Si-rich hydrogenated amorphous silicon nitride (a-SiN:H, 13 at.% H, Si52N56H16 supercell), reaction Si-H + HCl → Si-Cl + H2 of one molecule with one Si-H bond, one representative bond, length 1.48 Å, reacting Si center with 1 H and 3 N neighbors, departing H with 1 Si | transition-state theory on r2SCAN+rVV10 (remark: not checked against measurements; the glass is a bond-switching model; no tunnelling or back reaction) | log10 of the prefactor in s⁻¹ (including the zero-point term, 25 °C): 13.4 | log10 of the rate constant in s⁻¹ (once the molecule is beside the bond, 400 °C): 0.2 | log10 of the rate per bond in s⁻¹ (in equilibrium with the gas at 1 bar, 400 °C): -4.0 | log10 of the prefactor in s⁻¹ (including the zero-point term, 400 °C): 13.2 | log10 of the rate constant in s⁻¹ (once the molecule is beside the bond, 900 °C): 5.7 | log10 of the rate per bond in s⁻¹ (in equilibrium with the gas at 1 bar, 900 °C): 0.4